DFT results

1. bare Ru(0001), reaction C2H5S* → C2H4 + SH* at a full inhibitor layer of ethanethiol (bound by EtSH → C2H5S* + ½ H2; 6.3 per nm²), 1.57 nm² cell: r2SCAN+rVV10 (remark: the saddle covers only part of the step) Bader charge of the reacting S atom at the transition state -0.53 e, Bader charge of the reacting H atom at the transition state 0.15 e
2. amorphous InGaZnO_x (In/Ga/Zn molar ratio 5/1/3), O atom (bonded to 4 In at 2.14 to 2.20 Å), defect-free, quenched sample 3: r2SCAN meta-GGA (remark: such values missed their lab check; a learned potential made the glass) quadrupole coupling C_Q of ¹⁷O 1.06 MHz, field-gradient asymmetry η 0.52
3. interstitial F at the coincidence interface of RuAl(110) with Si-terminated 3C-SiC(111), one solute atom per 1.64 nm², matched at 13:20 surface cells, rotated by 16.1°, SiC strained by 0.8% and -1.3%: RPBE (remark: the same calculation in r2SCAN missed its lab check; an idealized interface, with no sites tried inside the SiC; includes a transfer of charge that parted faces wouldn't have) Rice-Wang change in the work of separation per solute atom (negative if embrittling) (solute on the SiC fracture surface) -3.63 eV
4. gas-phase reaction GaMe2(nPr) → GaHMe2 + propene: PBE0-D3(BJ) (remark: not checked against measurements) reaction enthalpy at 298 K 112.2 kJ/mol, reaction entropy at 298 K and 1 bar 156 J/(mol K)
5. gas-phase dissociative ionization e⁻ + SMe → H2CS⁺ + H + 2 e⁻, parent molecule: methanethiyl radical: CCSD(T)//ωB97X-D3(BJ) (remark: not checked against measurements) thermochemical threshold energy at 0 K 11.50 eV
6. first transition state in the aqueous cleavage of the Si-N bond of Si(NH2)2F-N(SiH3)2 (a cluster model of silicon nitride) by acid hydrolysis with H3O⁺, 3 further explicit waters, etchant at 1 mol/L, associative path; at this point: Si-O forms: B3LYP-D4/C-PCM Si-N distance (bond to the leaving group) 1.695 Å, magnitude of the imaginary frequency 60 cm-1, Si-O distance (forming bond) 2.828 Å, angle between the forming bond and the bond to the leaving group 83 degrees
7. gas-phase dissociative ionization e⁻ + LuMe3 → LuMe2 + CH3⁺ + 2 e⁻: ωB97M-V//ωB97X-D3(BJ) (remark: not checked against measurements) thermochemical threshold energy at 0 K 12.64 eV
8. Mg/Mo co-substituted wurtzite GaN with cation-site fractions of 12.5% Mg and 4.17% Mo, stress-free, one quasi-random Ga40Mg6Mo2N48 cell: HSE06 hybrid DFT (remark: not checked against measurements) lattice constant a 3.221 Å, lattice constant c 5.195 Å
9. amorphous InGaZnO_x (In/Ga/Zn molar ratio 2/2/1), O atom (neighbours Ga at 1.86 Å (which has 4 O), Zn at 1.95 Å (4 O), Zn at 1.97 Å (4 O)), defect-free, quenched sample 5: r2SCAN meta-GGA (remark: not checked against measurements; a learned potential made the glass) initial-state O 1s binding-energy shift (relative to its element's mean in the defect-free film) -0.18 eV
10. low-density a-InGaZnO4 (ρ = 4.75 g/cm³), Ga atom (bonded to 4 O; 3.25 Å from the defect) at an O vacancy holding one H (charge +1; as H on metal; the missing O was bonded to 3 In; nearest metals In at 2.0 Å, In at 2.2 Å, In at 2.3 Å, Ga at 3.2 Å and Zn at 3.6 Å): r2SCAN meta-GGA (remark: not checked against measurements; a learned potential made the glass; without the cell's charged background, about 0.2 eV higher per unit of positive charge; with the core hole its sign may differ) initial-state Ga 1s binding-energy shift (relative to its element's mean in the defect-free film) -0.08 eV, initial-state Ga 1s binding-energy shift (relative to the same atom without the defect) 0.05 eV
11. orthorhombic MoP2 (molybdenum diphosphide) [Cmc21]: rev-vdW-DF2 (remark: not checked against measurements) harmonic free energy of formation at 200 °C (from solid Mo and black phosphorus) -0.527 eV/atom, harmonic free energy of formation at 300 °C (from solid Mo and black phosphorus) -0.521 eV/atom, harmonic free energy of formation at 400 °C (from solid Mo and black phosphorus) -0.516 eV/atom
12. a-TiO2 (4.1 OH/nm²), reaction O-H* + HfCpCl3 → O-HfCl3* + CpH (HfCpCl3 = trichloro(cyclopentadienyl)hafnium), 1.46 nm² cell: optB88-vdW//r2SCAN+rVV10 (remark: not checked against measurements; one patch of a glass that a learned potential made) reaction energy (from the separated reactants to the adsorbed products) -1.22 eV, reaction energy (from the separated reactants to the separated products) -0.61 eV, desorption energy of the gaseous product 0.60 eV
13. Σ59 [1-10](553) STGB in FCC Al: DFT (PBEsol) (remark: the same calculation in r2SCAN missed its lab check) grain boundary energy 0.516 J/m²
14. COH/Co(0001) adsorption system: r2SCAN+rVV10//rev-vdW-DF2 (remark: the same calculation in rev-vdW-DF2 missed its lab check) formation energy (against CH4(g), H2O(g) and H2(g)) 1.80 eV
15. the gas-phase dissociative electron attachment e⁻ + Co(MeCp)2 → Co(MeCp)⁻ + MeCp: B2GP-PLYP-D3(BJ)//ωB97X-D3(BJ) (remark: not checked against measurements) thermochemical threshold energy at 0 K 3.04 eV
16. Bi adatom on free-standing monolayer 2H-MoSe2: rev-vdW-DF2 (remark: such values missed their lab check) transition level above valence band (+1/0) 0.27 eV, transition level below conduction band (+1/0) 1.22 eV, transition level relative to the vacuum level (+1/0) -5.26 eV, transition level above valence band (0/-1) 1.63 eV, transition level below conduction band (0/-1) -0.13 eV, transition level relative to the vacuum level (0/-1) -3.91 eV
17. clean monoclinic HfO2(-111) surface, surface O atom (bonded to 2 Hf, and to Ti of the adsorbate; 0.1 Å above the adsorbate-free surface's top heavy atom) beside intact adsorbed TiCl4, coverage 0.76 per nm²: r2SCAN ΔSCF on r2SCAN+rVV10 geometries (remark: its lab check passed, but had no case like this) core-level O 1s binding energy (from the vacuum level of the adsorbate-free surface, calibrated to one measured line) 536.27 eV, core-level O 1s binding-energy shift (relative to the substrate's own line) 0.79 eV, initial-state part of the O 1s shift (relative to the substrate's own line) 0.86 eV, final-state (screening) part of the O 1s shift (relative to the substrate's own line) -0.07 eV
18. gaseous SbCl3(OH2)⁻, doublet, in loosely held pieces, anion of: aquatrichloroantimony: ωB97X-D3(BJ) zero-point energy 0.724 eV, lowest harmonic wavenumber 12 cm-1, highest harmonic wavenumber 3864 cm-1
19. F2 adsorbed on 4H-SiC(0001), with one OH on each top Si atom, coverage 1.02 per nm², reacted: split into F (on Si) and HF (with H from the surface, unbound), 1 F-F bond opened: rev-vdW-DF2//r2SCAN+rVV10 (remark: not checked against measurements; an idealized termination; other products may be lower) reactive adsorption energy from the gas (negative if exothermic) -3.87 eV
20. Al(CH3)2Cl adsorbed on Al-terminated γ-TiAl(110): rev-vdW-DF2 (remark: this method missed its lab check) adsorption energy (negative if bound) -1.30 eV, formation energy (against Al(s), CH4(g), HCl(g) and H2(g)) -1.16 eV
21. orthorhombic BaAl2Si2 [Pnma], r2SCAN structure, axes b < a < c: r2SCAN meta-GGA (remark: its Fermi surface is small, so slight doping could change this greatly) product ρλ of resistivity and mean free path (constant mean free path, along a) 216 ×10⁻¹⁶ Ω m², product ρλ of resistivity and mean free path (constant mean free path, along b) 110 ×10⁻¹⁶ Ω m², product ρλ of resistivity and mean free path (constant mean free path, along c) 420 ×10⁻¹⁶ Ω m², product ρλ of resistivity and mean free path (constant mean free path, from the conductivity's mean over directions) 186 ×10⁻¹⁶ Ω m²
22. O2 adsorbed on Ir(111) precovered with 1.9 acac per nm², 1.61 nm² cell, acac: acetylacetonate: rev-vdW-DF2 (remark: this method missed its lab check on clean surfaces; an adsorbed state may be short-lived; the clean surface's cell may differ in width) change in adsorption energy from the clean surface (positive if weaker) -0.29 eV
23. amorphous InGaZnO_x (In/Ga/Zn molar ratio 3/2/1), In atom (neighbours O at 2.06, 2.10, 2.12, 2.18, 2.28 and 2.43 Å; nearest metal Ga at 3.15 Å; 4.6 Å from the defect) at an O vacancy (charge +1; the missing O was bonded to 1 In and 2 Ga; nearest metals In at 2.1 Å, Ga at 2.2 Å, Ga at 2.4 Å, Ga at 3.2 Å and In at 3.8 Å): HSE06 on r2SCAN geometries (remark: a learned potential made the glass; this form is never the stable one in HSE06) net s spin on the atom (in its PAW sphere) 0.002 electrons, net p spin on the atom (in its PAW sphere) 0.001 electrons, net d spin on the atom (in its PAW sphere) 0.000 electrons
24. PtO2/Pt(111) adsorption system: rev-vdW-DF2 (remark: this method missed its lab check on binding energies) harmonic free energy of adsorption at 10 Pa (200 °C) -1.69 eV, harmonic free energy of adsorption at 10 Pa (300 °C) -1.42 eV, harmonic free energy of adsorption at 10 Pa (400 °C) -1.16 eV
25. bcc Ta(110) / C54 TiSi2(001) junction, listed from the bottom up, matched at 10:4 surface cells, strained by up to 0.9%, each crystal's close-packed rows turned from the last one's by 4°, with a the shortest axis and c the longest: DFT (PBEsol) (remark: the same calculation in r2SCAN missed its lab check; an idealized interface) work of adhesion (between the lower Ta and the upper TiSi2) 4.34 J/m²
26. tetragonal BaCu2Sb2 [P4/nmm], r2SCAN structure: r2SCAN meta-GGA ballistic conductance per area (across the (001) plane) 0.171 ×10¹⁵ S/m², ballistic conductance per area (across the (100) plane) 0.477 ×10¹⁵ S/m², ballistic conductance per area (across the (110) plane) 0.413 ×10¹⁵ S/m², ballistic conductance per area (across the (101) plane) 0.447 ×10¹⁵ S/m², ballistic conductance per area (across the (111) plane) 0.402 ×10¹⁵ S/m²
27. clean (110)-oriented InP surface, reaction H2S(g) → SH* + H* (dissociative adsorption; SH goes to the In atom and H to the P atom) at two bonded surface atoms (bare In and bare P), 1.47 nm² cell: r2SCAN+rVV10 length of the new S-In bond in the product 2.43 Å, length of the new H-P bond in the product 1.42 Å
28. orthorhombic PdSi (palladium monosilicide) [Pnma], Si self-interstitial, having pushed one Pd off its site: RPBE + dilute-defect thermodynamics (remark: not checked against measurements) effective formation energy at low temperature (stoichiometric crystal) 2.22 eV
29. isolated W atom on suspended defect-free graphene, strained 4% biaxially in tension, where it lands, in a periodic sheet of 72 atoms: r2SCAN+rVV10 work function (on the atom's side) 4.32 eV
30. pristine (100) facet of Cu, ordered monolayer of the thiol C8H18S (R-SH → RS* + ½ H2, R = octyl), 3.94 molecules per nm², 1 per cell: optB88-vdW on rev-vdW-DF2 geometries (remark: not checked against measurements; noisy by about 0.05 eV) work function of the uncoated surface 4.82 eV
31. hydroxylated β-Ga2O3(010), with 5.8 terminal OH and 5.8 bridging OH per nm², etch step *Ga + *OH + HCl(g) → *Ga-Cl + H2O(g) (HCl turning OH into H2O), 1.37 nm² cell: r2SCAN+rVV10 change in the cell's outward dipole (after the step, with any gaseous product gone, from the surface before the step) -0.45 e Å
32. fragmentation of adsorbed Si3H8 into adsorbed SiH3SiHSiH3 and one hydrogen adatom on the Si-terminated (111) face of C54 TiSi2 precovered with chlorine at an areal density of 10.3 atoms/nm², 1.36 nm² cell: r2SCAN+rVV10//rev-vdW-DF2 (remark: not checked against measurements; the surface itself rearranges; the layer rearranges into a lower form than its reference; an adsorbed state may be short-lived; it may split as it lands; the layer rearranges into a higher form than its reference, and a lower one may exist; the layer has a lower arrangement that the search missed; may include a further rebuilding of the surface) reaction energy (each species adsorbed separately) 0.23 eV